Simulation summary

* rock-salt BaO(110), t_film = 7.8 Å: AM05 (remark: doubtful) theoretical band gap 2.51 eV; vs experiment: bulk BaO (cubic, Fm-3m): band gap 3.8 eV (300 K)
* GaIn3SbN3 in Pm, #6: hybrid DFT (HSE06) theoretical band gap 0.00 eV